DFT results

We ran DFT (r2SCAN) on the Y-Pt-In compound YPt4In4 [P6_3/mmc] and found that its formation energy is -0.83 eV/atom.

We ran DFT (r2SCAN) on ZrTiC (zirconium titanium carbide) [R3m] and found that its formation energy is -0.69 eV/atom.

We ran hybrid DFT (HSE06) on Ag2CdSnSeS3 [Cm] and found that its formation energy is -0.45 eV/atom.

When ErAuPb [F-43m] is calculated with DFT (r2SCAN), the formation energy is -0.81 eV/atom.